Simulation summary

Within r2SCAN+rVV10, the ligand transfer F* + SiCl4 → Cl* + SiFCl3, which hands Cl to a top Al atom (originally bonded to 5 F) on non-crystalline AlF₃ (simulation cell with a 1.39 nm² cross-section parallel to the surface) (remark: one site of one small amorphous model) is found to have a length of the new Cl-Al bond in the product of 2.08 Å.

The ligand transfer F* + SiCl4 → Cl* + SiFCl3, which hands Cl to a top Al atom (originally bonded to 3 O and 3 F; already with 1 Cl in place of as many F) on fluorinated α-Al₂O₃(0001) with 15.3 F/nm² (simulation cell with a 1.37 nm² cross-section parallel to the surface) was studied in r2SCAN+rVV10 (remark: a surface atom is also pulled from its site; the product has a lower form), where its length of the new Cl-Al bond in the product equals 2.06 Å.